DFT results

PBE gives the Al3CuPt(11-20) surface in No. 156 (film thickness 6.4 Å) an average nearest-neighbor distance ⟨dNN⟩ of 2.503 angstrom, a z_max − z_min of the slab's atomic positions of 4.423 angstrom and a shortest interatomic distance of 2.465 angstrom.

PBE gives the Ga2In3PAs4(11-20) surface in No. 160 (film thickness 4.2 Å) an average nearest-neighbor distance ⟨dNN⟩ of 2.486 angstrom, a z_max − z_min of the slab's atomic positions of 2.842 angstrom and a shortest interatomic distance of 2.432 angstrom.

PBEsol predicts that a sheet of HfRe2S3Se3 has an average nearest-neighbor distance ⟨dNN⟩ of 2.435 angstrom, a separation of the outermost nuclei along the surface normal of 3.229 angstrom, an a-axis length of 5.645 angstrom, an avg. distance from Hf to its 6 NNs of 2.563 angstrom and an avg. distance from Re to its 6 NNs of 2.442 angstrom.

PBE gives the NiCoSi4(100) surface in No. 12 (film thickness 12.4 Å) an average nearest-neighbor distance ⟨dNN⟩ of 2.303 angstrom, a z_max − z_min of the slab's atomic positions of 10.75 angstrom and a shortest interatomic distance of 2.274 angstrom.

PBE predicts that the ordered GaP0.5Sb0.5(11-20) surface in No. 166 (film thickness 7.4 Å) has an average nearest-neighbor distance ⟨dNN⟩ of 2.569 angstrom, a z_max − z_min of the slab's atomic positions of 5.838 angstrom and a shortest interatomic distance of 2.380 angstrom.

PBEsol predicts that a (11-20) film of WHfC (≈8 Å thick, Hf → Zr substitution at the outermost Hf sites) has an average nearest-neighbor distance ⟨dNN⟩ of 2.101 angstrom, a separation of the outermost nuclei along the surface normal of 6.408 angstrom and a distance from a substituted site to the nearest host atom in the film of 2.182 angstrom.

PBE predicts that a (110) slab of silicon(IV) oxide (SiO2) in No. 82 (film thickness 12.5 Å) has an average nearest-neighbor distance ⟨dNN⟩ of 1.606 angstrom, a z_max − z_min of the slab's atomic positions of 11.91 angstrom and a shortest interatomic distance of 1.523 angstrom.

r2SCAN predicts that the NiPdGe2(010) surface in No. 26 (film thickness 12.0 Å) has an average nearest-neighbor distance ⟨dNN⟩ of 2.400 angstrom, a z_max − z_min of the slab's atomic positions of 10.84 angstrom and a shortest interatomic distance of 2.343 angstrom.

r2SCAN+D3(BJ) predicts that a sheet of aluminum chloride oxide (AlOCl) in No. 59 (2-layer-thick film) has an average nearest-neighbor distance ⟨dNN⟩ of 2.001 angstrom, a separation of the outermost nuclei along the surface normal of 12.75 angstrom and an average interlayer spacing of 7.769 angstrom.

PBE gives the (11-20) surface of Li2ZnSi3 in P3m1 (8.1 Å film) an average nearest-neighbor distance ⟨dNN⟩ of 2.485 angstrom, a z_max − z_min of the slab's atomic positions of 6.526 angstrom and a shortest interatomic distance of 2.335 angstrom.

PBE gives the (10-10) surface of TlIn in R-3m (5.0 Å film) an average nearest-neighbor distance ⟨dNN⟩ of 3.287 angstrom, a z_max − z_min of the slab's atomic positions of 3.419 angstrom and a shortest interatomic distance of 3.254 angstrom.

PBEsol gives the Al7Co(010) surface in No. 12 (film thickness 5.7 Å) an average nearest-neighbor distance ⟨dNN⟩ of 2.567 angstrom, a z_max − z_min of the slab's atomic positions of 4.365 angstrom and a shortest interatomic distance of 2.404 angstrom.